Simulation summary

r2SCAN meta-GGA predicts that Mg on Ga's site with added H near the interface of pseudomorphic Al0.25Ga0.75N on GaN(0001) (4.0 Å into the Al0.25Ga0.75N from interface 1, the Ga face, (0001), of GaN against Al0.25Ga0.75N) (remark: one site in one model; not checked against measurements) has a binding energy (positive if bound) relative to interstitial H 5.0 Å into the Al0.25Ga0.75N (Fermi level at the VBM of GaN) of 0.98 eV, a binding energy (positive if bound) relative to interstitial H 5.0 Å into the Al0.25Ga0.75N (Fermi level at mid-gap of GaN) of 0.98 eV and a binding energy (positive if bound) relative to interstitial H 5.0 Å into the Al0.25Ga0.75N (Fermi level at the CBM of GaN) of 0.69 eV.